{"compound": "Pt₄Si", "space_group": "I4/m", "method": "DFT-r2SCAN", "mean Bader basin volume V_Bader of Pt [Å³]": 16.8, "mean Bader basin volume V_Bader of Si [Å³]": 7.0}
{"compound": "Y₂ScIr₂", "space_group": "C2/m", "method": "DFT-r2SCAN", "mean Bader basin volume V_Bader of Y [Å³]": 16.3, "mean Bader basin volume V_Bader of Sc [Å³]": 11.4, "mean Bader basin volume V_Bader of Ir [Å³]": 32.7}
{"compound": "C2H12Fe2N2O10P2", "space_group": "P21/c", "method": "r2SCAN+U+rVV10", "mean Bader basin volume V_Bader of N [Å³]": 12.5, "mean Bader basin volume V_Bader of H [Å³]": 3.5, "mean Bader basin volume V_Bader of Fe [Å³]": 7.5, "mean Bader basin volume V_Bader of C [Å³]": 7.9, "mean Bader basin volume V_Bader of P [Å³]": 2.8, "mean Bader basin volume V_Bader of O [Å³]": 14.8}
{"compound": "LaRhSbO₆", "space_group": "P312", "method": "DFT-r2SCAN", "mean Bader basin volume V_Bader of La [Å³]": 19.4, "mean Bader basin volume V_Bader of Rh [Å³]": 11.0, "mean Bader basin volume V_Bader of Sb [Å³]": 9.1, "mean Bader basin volume V_Bader of O [Å³]": 14.1}
{"compound": "Zr₂Cr₄Co₃C₃", "space_group": "C2/c", "method": "DFT-r2SCAN", "mean Bader basin volume V_Bader of Zr [Å³]": 12.6, "mean Bader basin volume V_Bader of Cr [Å³]": 9.7, "mean Bader basin volume V_Bader of Co [Å³]": 15.1, "mean Bader basin volume V_Bader of C [Å³]": 10.2}
{"compound": "LaNiTeO₆", "space_group": "C2", "method": "r2SCAN+U", "mean Bader basin volume V_Bader of La [Å³]": 19.2, "mean Bader basin volume V_Bader of Ni [Å³]": 7.6, "mean Bader basin volume V_Bader of Te [Å³]": 8.5, "mean Bader basin volume V_Bader of O [Å³]": 13.9}
{"compound": "Y₂NS", "space_group": "R3m", "method": "DFT-r2SCAN", "mean Bader basin volume V_Bader of Y [Å³]": 14.9, "mean Bader basin volume V_Bader of N [Å³]": 17.0, "mean Bader basin volume V_Bader of S [Å³]": 25.3}
{"compound": "Cs4KTl3Br8", "space_group": "R-3m", "method": "r2SCAN+rVV10", "mean Bader basin volume V_Bader of Cs [Å³]": 40.1, "mean Bader basin volume V_Bader of K [Å³]": 22.7, "mean Bader basin volume V_Bader of Tl [Å³]": 34.3, "mean Bader basin volume V_Bader of Br [Å³]": 44.8}
{"compound": "La₄Mg₃Fe", "space_group": "P4/mmm", "method": "DFT-r2SCAN", "mean Bader basin volume V_Bader of La [Å³]": 30.6, "mean Bader basin volume V_Bader of Mg [Å³]": 29.0, "mean Bader basin volume V_Bader of Fe [Å³]": 29.2}
{"compound": "MgBi₂", "space_group": "I4/mmm", "method": "r2SCAN+rVV10", "mean Bader basin volume V_Bader of Mg [Å³]": 7.3, "mean Bader basin volume V_Bader of Bi [Å³]": 39.2}
{"compound": "LaCu₄P₃", "space_group": "P4/nmm", "method": "DFT-r2SCAN", "mean Bader basin volume V_Bader of La [Å³]": 19.7, "mean Bader basin volume V_Bader of Cu [Å³]": 12.3, "mean Bader basin volume V_Bader of P [Å³]": 18.0}
{"compound": "KTP-type AgTiO(PO₄)", "method": "DFT-r2SCAN", "mean Bader basin volume V_Bader of Ag [Å³]": 22.2, "mean Bader basin volume V_Bader of Ti [Å³]": 6.9, "mean Bader basin volume V_Bader of P [Å³]": 2.7, "mean Bader basin volume V_Bader of O [Å³]": 14.2}
{"compound": "AgPdSbTe3", "space_group": "Pnma", "method": "r2SCAN+rVV10", "mean Bader basin volume V_Bader of Ag [Å³]": 20.8, "mean Bader basin volume V_Bader of Pd [Å³]": 19.4, "mean Bader basin volume V_Bader of Sb [Å³]": 26.4, "mean Bader basin volume V_Bader of Te [Å³]": 31.0}
{"compound": "Ag₂BiO₃", "space_group": "Pnn2", "method": "DFT-r2SCAN", "mean Bader basin volume V_Bader of Ag [Å³]": 18.9, "mean Bader basin volume V_Bader of Bi [Å³]": 15.5, "mean Bader basin volume V_Bader of O [Å³]": 12.7}
{"compound": "Na3AsSe4", "space_group": "I-43m", "method": "r2SCAN+rVV10", "mean Bader basin volume V_Bader of Na [Å³]": 10.1, "mean Bader basin volume V_Bader of As [Å³]": 17.0, "mean Bader basin volume V_Bader of Se [Å³]": 36.8}
{"compound": "BaLaAgS₃", "space_group": "Pnma", "method": "r2SCAN+rVV10", "mean Bader basin volume V_Bader of Ag [Å³]": 19.7, "mean Bader basin volume V_Bader of Ba [Å³]": 26.7, "mean Bader basin volume V_Bader of La [Å³]": 20.6, "mean Bader basin volume V_Bader of S [Å³]": 29.6}
{"compound": "HoRh₃B", "space_group": "Pm3̄m", "method": "DFT-r2SCAN", "mean Bader basin volume V_Bader of Ho [Å³]": 14.0, "mean Bader basin volume V_Bader of Rh [Å³]": 17.2, "mean Bader basin volume V_Bader of B [Å³]": 6.4}
{"compound": "Y₆Mg₂₃Rh", "space_group": "Fm3̄m", "method": "DFT-r2SCAN", "mean Bader basin volume V_Bader of Y [Å³]": 21.2, "mean Bader basin volume V_Bader of Mg [Å³]": 24.6, "mean Bader basin volume V_Bader of Rh [Å³]": 37.5}
{"compound": "IrPTe", "space_group": "Pbca", "method": "DFT-r2SCAN", "mean Bader basin volume V_Bader of Ir [Å³]": 18.5, "mean Bader basin volume V_Bader of P [Å³]": 15.8, "mean Bader basin volume V_Bader of Te [Å³]": 22.5}
{"compound": "CrAmTeO6", "space_group": "P-31c", "method": "r2SCAN+U", "mean Bader basin volume V_Bader of Cr [Å³]": 7.7, "mean Bader basin volume V_Bader of Am [Å³]": 18.4, "mean Bader basin volume V_Bader of Te [Å³]": 8.5, "mean Bader basin volume V_Bader of O [Å³]": 13.7}
{"compound": "Fe₂AlGe", "space_group": "Fm3̄m", "method": "DFT-r2SCAN", "mean Bader basin volume V_Bader of Fe [Å³]": 13.9, "mean Bader basin volume V_Bader of Al [Å³]": 5.1, "mean Bader basin volume V_Bader of Ge [Å³]": 14.0}
{"compound": "Sr₂Ni₄InSb₃", "space_group": "P4̄m2", "method": "DFT-r2SCAN", "mean Bader basin volume V_Bader of Sr [Å³]": 18.4, "mean Bader basin volume V_Bader of Ni [Å³]": 16.6, "mean Bader basin volume V_Bader of In [Å³]": 21.6, "mean Bader basin volume V_Bader of Sb [Å³]": 26.7}
{"compound": "C12H14ClN3", "space_group": "P-1", "method": "r2SCAN+rVV10", "mean Bader basin volume V_Bader of C [Å³]": 9.5, "mean Bader basin volume V_Bader of H [Å³]": 6.5, "mean Bader basin volume V_Bader of N [Å³]": 12.8, "mean Bader basin volume V_Bader of Cl [Å³]": 29.9}
{"compound": "Y₅AuIn₄", "space_group": "P4/mmm", "method": "DFT-r2SCAN", "mean Bader basin volume V_Bader of Y [Å³]": 18.0, "mean Bader basin volume V_Bader of Au [Å³]": 30.6, "mean Bader basin volume V_Bader of In [Å³]": 34.5}
{"compound": "Ba2HOBr", "space_group": "Cmme", "method": "r2SCAN+rVV10", "mean Bader basin volume V_Bader of Ba [Å³]": 28.0, "mean Bader basin volume V_Bader of O [Å³]": 16.7, "mean Bader basin volume V_Bader of H [Å³]": 13.6, "mean Bader basin volume V_Bader of Br [Å³]": 42.3}
{"compound": "SrTiGe₂O₇", "space_group": "C2", "method": "DFT-r2SCAN", "mean Bader basin volume V_Bader of Sr [Å³]": 16.1, "mean Bader basin volume V_Bader of Ti [Å³]": 7.1, "mean Bader basin volume V_Bader of Ge [Å³]": 7.8, "mean Bader basin volume V_Bader of O [Å³]": 14.6}
{"compound": "LiIrF₆", "space_group": "R3̄", "method": "DFT-r2SCAN", "mean Bader basin volume V_Bader of Li [Å³]": 3.0, "mean Bader basin volume V_Bader of Ir [Å³]": 10.8, "mean Bader basin volume V_Bader of F [Å³]": 14.1}
{"compound": "CaGa", "space_group": "Pnma", "method": "DFT-r2SCAN", "mean Bader basin volume V_Bader of Ca [Å³]": 16.3, "mean Bader basin volume V_Bader of Ga [Å³]": 36.3}
{"compound": "Pd13Zn3", "space_group": "Amm2", "method": "DFT-r2SCAN", "mean Bader basin volume V_Bader of Pd [Å³]": 15.4, "mean Bader basin volume V_Bader of Zn [Å³]": 11.2}
{"compound": "Hf₂Ti₄Ge₃C₃", "space_group": "C2/c", "method": "DFT-r2SCAN", "mean Bader basin volume V_Bader of Hf [Å³]": 13.0, "mean Bader basin volume V_Bader of Ti [Å³]": 9.3, "mean Bader basin volume V_Bader of Ge [Å³]": 21.9, "mean Bader basin volume V_Bader of C [Å³]": 13.4}
{"compound": "Mn-cordierite (Mn₂Al₄Si₅O₁₈)", "method": "r2SCAN+U", "mean Bader basin volume V_Bader of Mn [Å³]": 10.8, "mean Bader basin volume V_Bader of Al [Å³]": 3.5, "mean Bader basin volume V_Bader of Si [Å³]": 2.8, "mean Bader basin volume V_Bader of O [Å³]": 17.5}
{"compound": "Cs2ZrP2", "space_group": "Ibam", "method": "r2SCAN+rVV10", "mean Bader basin volume V_Bader of Cs [Å³]": 41.2, "mean Bader basin volume V_Bader of Zr [Å³]": 16.0, "mean Bader basin volume V_Bader of P [Å³]": 43.6}